First-principles data

r2SCAN molecular dynamics gives one impact of a neutral 15 eV Ar atom on clean W(110) surface (incidence ⊥ surface, top-layer W 0.87 Å off the incident axis, another W 0.84 Å off it at depth 2.1 Å, slab T = 0 K, depth from the top host atom (+ below, − above)) (remark: one trajectory, not a mean) a substrate kinetic energy E_k at 162.3 fs of 2.11 eV and a substrate kinetic energy E_k at 246.3 fs of 2.41 eV.